Within binary-encounter-Bethe (BEB) theory on G0W0 levels//ωB97X-D3(BJ), gaseous LaCp2Br (name: bromobis(cyclopentadienyl)lanthanum) (remark: not checked against measurements) is found to have a total electron-impact ionization cross section at 10 eV of 1.00 Å², a total electron-impact ionization cross section at 12 eV of 3.63 Å², a total electron-impact ionization cross section at 15 eV of 8.10 Å², a total electron-impact ionization cross section at 20 eV of 15.4 Å², a total electron-impact ionization cross section at 30 eV of 25.5 Å² and a total electron-impact ionization cross section at 50 eV of 33.2 Å².
Within rev-vdW-DF2, HCHO adsorbed on Rh(111) precovered with 9.9 CO per nm² (1.01 nm² cell) (remark: this method missed its lab check on clean surfaces) is found to have an adsorption energy (negative if bound) of -0.78 eV and a change in adsorption energy from the clean surface (positive if weaker) of 0.35 eV.
A C atom (bonded to H, 2 C and Co; one of 5 alike) of intact adsorbed CoCp(CO)2 on pristine (-111) facet of m-HfO<sub>2</sub> (0.76 nm⁻² coverage) was studied in HSE06 ΔSCF on r²SCAN+rVV10 geometries (remark: not checked against measurements), where its core-level C 1s binding-energy shift (relative to C bonded to H, 2 C and Co in gaseous CoCp(CO)2) equals -1.14 eV.
An O atom (bonded to 3 In and 1 Zn at 2.01 to 2.17 Å) in amorphous In-Ga-Zn oxide (In:Ga:Zn = 2:3:1) (defect-free, quenched sample 5) was studied in HSE06 on r²SCAN geometries (remark: such values missed their lab check; a learned potential made the glass), where its quadrupole coupling C_Q of ¹⁷O equals 0.93 MHz.
Within hybrid DFT (HSE06), the •Si≡O3 defect near the SiO<sub>2</sub>/Si(001) interface (3.1 Å into the amorphous SiO2 from interface 1, total charge 0, reaction: Si• + H2O → Si-OH + H) (remark: one path at one site in one model; the bonds that change differ from those named; the released atom ends up bonded, not free; not checked against measurements) is found to have a reverse barrier of 1.66 eV.
Within DFT (r2SCAN), an O atom (bonded to 2 In and 2 Zn at 1.92 to 2.21 Å) in amorphous multicomponent oxide with In, Ga and Zn cations in a mole ratio of 2:1:2 (non-defective cell, melt-quench realization 7) (remark: such values missed their lab check; a learned potential made the glass) is found to have a quadrupole coupling C_Q of ¹⁷O of -3.04 MHz and a field-gradient asymmetry η of 0.62.
Within DFT (PBEsol), the band of the O-H stretch of weakly hydrogen-bonded OH bonded to Si (one mode per cell) at the reacting site after the step O-H* + O-Ru(EtCp)* → (O)2Ru* + EtCpH (earlier: Ru(EtCp)(dmpd) binds at O-H and loses dmpd as Hdmpd; dmpd = 2,4-dimethylpentadienyl) on amorphous SiO2 with 4.1 OH per nm² (1.5 nm² cell) (remark: not checked against measurements; one small patch, and a learned potential made the glass; the product may have lower forms) is found to have an infrared intensity (per cell, field normal to the surface) of 64 km/mol.
Within DFT-LDA, perovskite CaTiO<sub>3</sub> with 1 Ti substituting for Ca and 1 Ca vacancy per 8 formula units (lowest-energy ordering among those sampled, stress-free, SG Pmm2, pseudocubic lattice parameters ordered a ≤ b ≤ c) (remark: not checked against measurements; the perovskite cell's tilts and polarity may come from its cation order) is found to have a mean bond angle at the anions that join octahedra of 149.4 degrees.
wurtzite-type Al<sub>0.75</sub>Sc<sub>0.25</sub>N containing Zr at 6.25% of cation sites and charge-balancing cation vacancies at 2.08% of cation sites ((0001) thin film, 0% epitaxial strain, one Al<sub>32</sub>Sc<sub>12</sub>Zr<sub>3</sub>N<sub>48</sub> SQS supercell, lowest unconstrained path found for ferroelectric switching of 48 f.u.) was studied in HSE06 on r²SCAN+rVV10 geometries, where its calculated band gap (at the transition state) equals 3.57 eV.
Within harmonic transition-state theory on rev-vdW-DF2, the reaction Ir(EtCp)* + O* → Ir* + cyclo[C(CH2CH3)(O)CHCHCHCH]* on Ir(100) (remark: this method missed its lab check on barriers; only an estimate, as no saddle converged) is found to have a log10 of the forward rate constant in s⁻¹ (200 °C, per site at unit coverages) of -16.2, a log10 of the forward rate constant in s⁻¹ (300 °C, per site at unit coverages) of -11.3, a log10 of the forward rate constant in s⁻¹ (400 °C, per site at unit coverages) of -7.8 and a log10 of the backward rate constant in s⁻¹ (300 °C, per site at unit coverages) of -3.9.
Within DFT (r2SCAN), Y at the Σ5 (001) twist GB in bcc Mo (solute at its minimum-energy site, area per solute 0.99 nm²) is found to have a shortest Y-Mo distance from the solute of 2.80 Å, a Bader charge of the Y solute of 1.37 e and a Voronoi volume of the Y solute of 19.1 Å³.
Within DFT (r2SCAN), a hydroxyl's H at an O vacancy holding two H (charge +2) in amorphous multicomponent oxide with In, Ga and Zn cations in a mole ratio of 1:1:2 (remark: such values missed their lab check, which had only other elements; a learned potential made the glass; some sites include a lasting rearrangement of the glass) is found to have a size of the quadrupole coupling C_Q of ²H (mean over 8 sites) of 0.258 MHz, a size of the quadrupole coupling C_Q of ²H (lowest of 8 sites) of 0.202 MHz, a size of the quadrupole coupling C_Q of ²H (highest of 8 sites) of 0.306 MHz and a scatter (1σ) of the size of the quadrupole coupling C_Q of ²H (over 8 sites) of 0.042 MHz.
Within DLPNO-CCSD(T)/CBS//B3LYP-D4 plus ωB97M-V/SMD solvation, neutral aqueous hydrolysis of Si(OH)F<sub>2</sub>–OSiH<sub>3</sub> (a cluster mimicking SiO<sub>2</sub>) at the Si–O bond (4 additional explicit water molecules, pure water, associative mechanism) (remark: this method missed its lab check; the change with temperature is unreliable) is found to have a log10 of the Eyring rate per bond in s⁻¹ (80 °C, in pure water) of 2.7 and a log10 of the Eyring rate per bond in s⁻¹ (160 °C, in pure water) of 2.7.
The reaction PCl3(g) → PCl2* + Cl* (dissociative adsorption) at the two atoms of one dimer (bare Ge and bare Ge) on otherwise H-terminated Ge(001)-(2×1) (2.56 nm² slab cell) was studied in r²SCAN+rVV10 (remark: not checked against measurements), where its adsorption energy before reaction (negative if bound) equals -0.91 eV and its reaction energy (from the separated reactants to the product) equals -2.36 eV.
Within r²SCAN+rVV10//rev-vdW-DF2, atomic H adsorbed on Si-terminated NiSi2(111) precovered with 5.2 Cl per nm² (1.15 nm² cell) (remark: the same calculation in rev-vdW-DF2 missed its lab check on clean surfaces) is found to have a formation energy (against H2(g)) of -0.31 eV and a change in adsorption energy from the clean surface (positive if weaker) of 0.10 eV.
Within r²SCAN+rVV10, a loss peak (mostly the symmetric C-H stretch of CH3 bonded to C) in the infrared difference spectrum (after less before, reacting groups only, field normal to the surface, 20 cm-1 line width) of the step Et* → CH2=CH2* + H* (earlier: Et is adsorbed alone) on pristine Ru(0001) slab (lateral cell size 1.0 nm²) (remark: not checked against measurements; the product may have lower forms) is found to have an infrared intensity lost (per cell, as that of one line of the same height) of 15 km/mol.